According to r²SCAN+rVV10, a gain peak (mostly the N-H stretch of hydrogen-bonded NH bonded to two Si) in the infrared difference spectrum (after less before, reacting groups only, field normal to the surface, 20 cm-1 line width) of the step N-H* + Si(nPr)(OMe)3 → N-Si(nPr)(OMe)2* + MeOH on (0001) surface of β-Si₃N₄ bearing 6.0 NH₂ and 6.0 NH per square nanometer (1.5 nm² cell) (remark: such values missed their lab check in r2SCAN+rVV10; the product may have lower forms) has a harmonic frequency ω of 3281 1/cm.
According to harmonic transition-state theory on RPBE//rev-vdW-DF2, the HI* to H* + I* step over Si-terminated tetragonal MoSi₂(112) pre-covered by I at 6.5 per nm² (1.24 nm² cell) (remark: the surface itself rearranges; the layer has a lower arrangement that the search missed) has a log10 of the forward rate constant in s⁻¹ at 200 °C of 2.3, a log10 of the forward rate constant in s⁻¹ at 300 °C of 4.0 and a log10 of the forward rate constant in s⁻¹ at 400 °C of 5.2.
At the LDA level, monoclinic (P21/c) ZrO2 with Ga on 6.25% of the cation sites and compensating vacancies on 1.56% of the O sites (clamped to the polar phase's (001) plane at -2% biaxial strain, in its own lowest orientation, one quasi-random Zr30Ga2O63 cell) (remark: not checked against measurements) shows a ΔE vs. polar Pca21 film of -21.1 meV per formula unit.
According to PBEsol ΔSCF on r²SCAN+rVV10 geometries, an O atom (in C4H12NO3Si; bonded to O and Si; accepting an H bond from O) of the adsorbed product of the step O-SiH2(NEt2)* + O3 → O-SiH(NEt2)(OOOH)* (earlier: SiH2(NEt2)2 binds at O-H and loses NEt2 as HNEt2) on SiO₂(101) (α-cristobalite, single SiOH: 4.9 nm⁻²) (coverage 0.61 per nm²) (remark: not checked against measurements; the product may have lower forms; less sure, as electrons probably drifted into a level that the hole pulls down) has an O 1s binding energy shift relative to O bonded to O in gas-phase O₃ of -3.00 eV.
At the PBEsol on r²SCAN geometries level, an iridium atom occupying a boron lattice site (Ir_B) in ZrB₂ (space group No. 191) (rich limits set by the pure elements or spontaneous vacancies, ignoring other compounds) (remark: not checked against measurements; may not be converged with the cell's size) shows a dissolution energy of Ir from bulk Ir (Zr-rich) of 3.10 eV and a dissolution energy of Ir from bulk Ir (B-rich) of 4.72 eV.
According to r²SCAN+rVV10//rev-vdW-DF2, atomic Cl adsorbed on Ni-terminated δ-Ni2Si(100) (axes b < a < c) precovered with 11.5 H per nm² (1.05 nm² cell) (remark: the same calculation in rev-vdW-DF2 missed its lab check on clean surfaces; the layer rearranges into a higher form than its reference, and a lower one may exist) has an adsorbate binding energy (negative = attractive) of -3.16 eV and a shift in adsorption energy vs. the clean surface (positive if weaker) of 0.52 eV.
According to r²SCAN on r²SCAN+rVV10 geometries, a Si atom (bonded to 3 O and C) of intact adsorbed (3-aminopropyl)triethoxysilane on a-Al₂O₃ functionalized with OH at 7.2 groups/nm² (coverage 0.45 per nm²) (remark: one small patch, and a learned potential made the glass; the surface is metastable, as it has a lower form) has a ground-state Bader charge of Si of 3.08 e, a Si Bader charge (core-hole state, incl. hole charge) of 2.90 e and a core-hole-induced increase in the adsorbate's Bader electron count (overestimates CT) of 0.08.
According to r²SCAN+rVV10, the short-circuited NiAl(001)/wz-Zn₀.₆₇Mg₀.₃₃O(0001)/NiAl(001) heterostructure with each electrode terminated by its Al plane (8 cation planes thick, ordered alloy with zigzag chains of the rarer cation, CsCl-type NiAl strained to fit the film, single domain, planes counted from the interface that the polarization points away from) (remark: not checked against measurements; an interface reacted) has a plane-resolved DOS at E = E_F in cation plane no. 1 of 0.017 per eV per cation, a plane-resolved DOS at E = E_F in cation plane no. 2 of 0.011 per eV per cation, a plane-resolved DOS at E = E_F in cation plane no. 3 of 0.011 per eV per cation, a plane-resolved DOS at E = E_F in cation plane no. 4 of 0.010 per eV per cation, a plane-resolved DOS at E = E_F in cation plane no. 5 of 0.0074 per eV per cation and a plane-resolved DOS at E = E_F in cation plane no. 6 of 0.0065 per eV per cation.